Sc3Pd2Ni (P4/mmm); HSE06 hybrid DFT; wavenumber of the lowest-lying optical phonon at the Brillouin zone centre (negative if imaginary): 75.94 cm^-1
Au1 Ba2 O6 Sc1 (Fm3̄m, #225); PET-MAD-S 1.6+D3(BJ) (machine-learned potential); wavenumber of the lowest-lying optical phonon at the Brillouin zone centre (negative if imaginary): 97.08 cm^-1; κl,avg (300 K): 5.559 W/mK; Tr(κL)/3 at 300 K with zero isotopic mass variance: 5.579 W/mK
ScCo2Hf (Fm-3m); GGA-PBEsol; wavenumber of the lowest-lying optical phonon at the Brillouin zone centre (negative if imaginary): 165.5 cm^-1
Ge3Sn5 (R3m); GFN1-xTB (tight binding); wavenumber of the lowest-lying optical phonon at the Brillouin zone centre (negative if imaginary): 22.54 cm^-1
L12 Ni₃Ge; r2SCAN meta-GGA; wavenumber of the lowest-lying optical phonon at the Brillouin zone centre (negative if imaginary): 170.2 cm^-1
Ga4 S3 Te1 (P3m1, #156), -2.25% biaxial strain in the (0001) plane; r2SCAN+D3(BJ); wavenumber of the lowest-lying optical phonon at the Brillouin zone centre (negative if imaginary): 20.18 cm^-1
Ni1 Ru3 Ti2 (R3̄m, #166); GGA-PBEsol; wavenumber of the lowest-lying optical phonon at the Brillouin zone centre (negative if imaginary): -84.86 cm^-1
Cr5Cu (Cmmm); GGA-PBEsol; wavenumber of the lowest-lying optical phonon at the Brillouin zone centre (negative if imaginary): 102.4 cm^-1
Co2 Ta3 W1 (Fmm2, #42), -1.5% biaxial strain in the (001) plane; HSE06 hybrid DFT; wavenumber of the lowest-lying optical phonon at the Brillouin zone centre (negative if imaginary): 78.01 cm^-1
Br1 Ga2 I1 Te2 (Cm, #8), on the lattice of Al2Te2BrI; r2SCAN+D3(BJ); wavenumber of the lowest-lying optical phonon at the Brillouin zone centre (negative if imaginary): 32.58 cm^-1
Ge1 O6 Si1 Sn1 (P312, #149), -1.5% biaxial strain in the (0001) plane; HSE06 hybrid DFT; wavenumber of the lowest-lying optical phonon at the Brillouin zone centre (negative if imaginary): 225.0 cm^-1
Mg3HgS4 (Cmmm); GGA-PBEsol (remark: doubtful: two programs disagree under PBEsol); wavenumber of the lowest-lying optical phonon at the Brillouin zone centre (negative if imaginary): 11.69 cm^-1